* ZnCd2WN4 [Pc], (001) plane strained biaxially by -1.5%: r2SCAN meta-GGA hole conductivity effective mass (directional harmonic mean) 1.305 m_0, strain energy per atom 3.807 meV atom⁻¹, ⟨σ_∥⟩ (tension positive) -2.770 GPa